- Ba4Be3Si20 in Pm-3n: r2SCAN mean atomic volume 20.1 A^3/atom
- ScTi6Mn8AlH2 in P4/mmm: r2SCAN crystallographic density Dx 5.39 g cm⁻³, energy of cohesion 3.87 eV per atom, total density of states (TDOS) at EF 0.81 per eV per atom
- K2Fe2TiO6 in C2221: r2SCAN largest atom-resolved magnetic moment 3.47 Bohr magnetons, μ0M 0.00 T, energy of the lowest non-ferromagnetic order relative to the ferromagnetic state -409 meV per magnetic atom
- LaAuRuO4 in Pmc21: r2SCAN+U E_f -1.84 eV per atom
- MgNi3C in Pm-3m: r2SCAN crystallographic density Dx 6.51 g cm⁻³, energy of cohesion 4.77 eV per atom, total density of states (TDOS) at EF 0.962 per eV per atom
- ZrNbFe4 in F-43m, double counting: fixed, bands: r2scan, kelvin: 600: r2SCAN+DMFT at 600 K with a fixed double counting magnetic-ion contribution to the states at the poorer edge of the DMFT gap (0 if there is no gap or a wide band sets it) 0.00 %
- TmY3Se3S3 in I213: r2SCAN bulk modulus 62 GPa
- ZnHfRuO6 in P321: r2SCAN mean atomic volume 11.3 A^3/atom
- K3NaAg4(NO3)4F4 in Pm: r2SCAN total magnetic moment per atom 0.00 Bohr magnetons per atom
- Zr7Ir2B10 in Cmmm: r2SCAN bulk modulus 232 GPa
- Ti2GeWN6 in P21/c: r2SCAN E_f -0.97 eV per atom
- La2PtO5 in C2/m: r2SCAN total magnetic moment per atom 0.00 Bohr magnetons per atom
- PtGa2SiS6 in C2/c: r2SCAN+rVV10 mean atomic volume 22.2 A^3/atom
- BaVRuH6 in Cc: r2SCANh calculated minimum direct energy gap 1.94 eV, crystallographic density Dx 4.69 g cm⁻³, energy relative to competing phases 34 meV per atom
- Mn3PdP4 in P21/m: r2SCAN mean atomic volume 12.9 A^3/atom
- IrSi(110) slab in P213: r2SCAN surface energy γ 1.61 J m⁻²